DFT results

formula  case  method  remark  log10 of the equilibrium fractional coverage by the intact molecule at 250 °C, ignoring reactions
SiO$_{2}$(101) in the α-cristobalite phase functionalized with Si-H groups at 4.9 nm⁻²  (dimethylamino)trimethylsilane adsorbed, 10 Pa gas pressure, 1.63 nm² cell  transition-state theory on rev-vdW-DF2//r²SCAN+rVV10  not checked against measurements  -10.0